Simulation summary

Crystal  Space group  System  Method  Result
InAl6Sb3As4  C2/m  at 8 GPa  vdW-DF-cx  density of states N(E) averaged over approximately E_F ± 0.4 eV 0.342 states/eV per atom
Na2AgAuF4  Pm  -  LDA  density of states N(E) averaged over approximately E_F ± 0.4 eV 0.249 states/eV per atom
titanium selenide TiSe  #62  -  LDA  density of states N(E) averaged over approximately E_F ± 0.4 eV 0.616 states/eV per atom
ZrTi intermetallic  #187  superlattice period 3 + 3  r²SCAN  density of states N(E) averaged over approximately E_F ± 0.4 eV 1.178 states/eV per atom; Drude plasma energy ħω_p averaged over directions 3.219 eV; in-plane Drude plasma frequency 3.599 eV; ħω_p,c 2.276 eV; product of resistivity and electron mean free path, averaged over directions 18.83 10⁻¹⁶ Ω m²; basal-plane resistivity scaling figure of merit (ρ_0λ) 15.45 10⁻¹⁶ Ω m²